Relaxed structures from a DFT study of Zr on La's site next to interstitial H in La2O3 (P-3m1)

They can include metastable forms, forms that only their symmetry keeps from distorting, and reference structures, such as a clean host or a free molecule. Many lattices were held, and may come from another functional. Learned potentials proposed many of the starting structures, and made any amorphous part.

A supercell with the defect (1 H, 47 La, 72 O and 1 Zr atoms, charge +1, net moment 1 μB), relaxed in HSE06:
121
Lattice="0 13.6321 0 11.8057 -6.816 0 0 -6.816 -12.254" pbc="T T T"
O 0.251 -6.869 -12.156
O 7.873 -6.812 -12.244
O 11.798 -6.794 -12.233
O 5.911 -3.387 -12.229
O 7.52 -0.186 -12.189
O 1.986 3.407 -12.219
La 11.802 -11.455 -10.781
La 5.935 -7.937 -10.742
La 9.84 -7.841 -10.741
La 3.919 -4.555 -10.721
La 7.838 -4.492 -10.738
La 1.909 -1.152 -10.745
La 5.83 -1.174 -10.679
La 9.887 -1.145 -10.729
La 0.053 2.292 -10.742
La 3.953 2.264 -10.73
La 7.873 2.256 -10.732
La 1.997 5.676 -10.734
O 7.929 -9.119 -10.162
O 11.734 -9.134 -10.176
O 5.893 -5.673 -10.081
O 9.84 -5.612 -10.12
O 3.857 -2.293 -10.065
O 7.875 -2.244 -10.06
O 1.988 1.119 -10.089
O 0.006 4.542 -10.073
O 4.007 4.53 -10.082
O 1.99 -5.675 -10.041
O 5.914 1.133 -10.047
O 9.819 1.117 -10.034
O 5.957 -7.946 -8.307
O 9.834 -7.899 -8.344
O 0.001 -4.564 -8.311
O 3.931 -4.537 -8.255
O 7.855 -4.532 -8.306
O 5.858 -1.152 -8.262
O 1.898 -1.147 -8.316
O 9.858 -1.145 -8.306
O 0.024 2.27 -8.311
O 3.942 2.275 -8.278
O 7.866 2.282 -8.29
O 1.998 5.669 -8.282
La 11.755 -9.125 -7.68
La 9.843 -5.631 -7.665
La 1.981 1.127 -7.653
La 7.907 4.533 -7.657
La 5.896 -5.67 -7.649
La 3.878 -2.261 -7.625
La 7.882 -2.252 -7.649
La 5.908 1.131 -7.636
La 9.842 1.12 -7.633
La 0.011 4.55 -7.641
La 3.97 4.553 -7.649
La 1.955 7.938 -7.637
O 9.837 -3.401 -6.156
O 9.851 3.444 -6.175
O 7.922 -6.765 -6.074
O 11.746 -6.764 -6.071
O 1.901 -3.365 -6.092
O 5.924 -3.422 -6.081
O 3.88 -0.016 -6.141
O 7.887 -0.03 -6.127
O 11.797 -0.04 -6.124
O 1.948 3.39 -6.098
O 5.946 3.44 -6.102
O 3.962 6.803 -6.116
La 7.836 -4.543 -4.663
La 0.044 2.274 -4.667
La 9.829 -7.833 -4.592
La 3.919 -4.542 -4.62
La 5.908 -1.157 -4.606
La 1.946 -1.136 -4.602
La 9.845 -1.14 -4.589
La 3.932 2.269 -4.604
La 7.868 2.288 -4.608
La 11.792 2.327 -4.58
La 1.959 5.682 -4.601
La 5.901 5.674 -4.614
O 3.931 -2.271 -3.965
O 5.913 1.123 -3.974
O 3.924 4.54 -3.96
O 1.935 7.963 -3.962
O 9.842 -5.564 -3.919
O 7.877 -2.304 -3.911
O 11.804 -2.295 -3.919
O 1.976 1.138 -3.943
O 9.84 1.14 -3.949
O 7.934 4.565 -3.929
O 11.72 4.605 -3.891
O 5.886 7.967 -3.949
O 7.987 -4.679 -2.159
O 11.735 -4.653 -2.184
O 1.971 -1.157 -2.19
O 5.916 -1.157 -2.168
O 3.956 2.267 -2.175
O 7.864 2.284 -2.176
O 1.955 5.684 -2.16
O 5.892 5.661 -2.221
O 3.901 9.089 -2.194
O 9.84 -1.138 -2.126
O 11.79 2.328 -2.143
O 9.806 6.074 -2.041
Zr 9.858 -5.409 -1.771
La 3.927 -2.276 -1.527
La 7.873 -2.313 -1.518
La 1.986 1.109 -1.506
La 5.905 1.121 -1.528
La 9.837 1.153 -1.523
La 0.003 4.503 -1.52
La 3.933 4.54 -1.528
La 7.874 4.551 -1.543
La 11.759 4.651 -1.493
La 5.825 7.938 -1.549
La 1.937 7.966 -1.523
O 9.88 -3.714 -0.342
H 8.382 7.09 -0.227
O 1.931 3.357 -0.051
O 9.809 3.543 -0.069
O 5.95 10.151 -0.065
O 3.949 -0.004 -0.013
O 3.965 6.821 -0.028
